DFT results

- the reaction H2* → 2 H* on Ru(10-15) precovered with 5.9 C2H5 per nm², 1.35 nm² cell: harmonic transition-state theory on RPBE//rev-vdW-DF2 (remark: the barrier may be too high, as the path starts above the reactants' lowest state; counts from the reactant's rearranged layer; the top may be too high, as its layer is in a higher form than the reactant's; the search may have missed a lower arrangement of the layer) log10 of the reaction probability per collision from the gas (300 °C, if the layer doesn't block it) -8.7
- the reaction Al(CH3)3Br* → Al(CH3)3* + Br* on Mo(110): harmonic transition-state theory on optB88-vdW//rev-vdW-DF2 (remark: the same calculation in rev-vdW-DF2 missed its lab check on barriers; an adsorbate has partly split; a pose with a barely broken bond is lower; the path may rise further; only an estimate, as no saddle converged; further bonds break past the saddle) log10 of the forward rate constant in s⁻¹ (200 °C) 11.8, log10 of the forward rate constant in s⁻¹ (300 °C) 11.8, log10 of the forward rate constant in s⁻¹ (400 °C) 11.9